Mg₈ZnCdO₁₀ (C2/m, monoclinic) was studied in GGA-PBEsol (remark: doubtful: it includes the strain energy of another functional's geometry), where its enthalpy of mixing ΔH_mix from the Immm end members Mg₄ZnO₅ and Mg₄CdO₅ equals 2.270 meV/atom.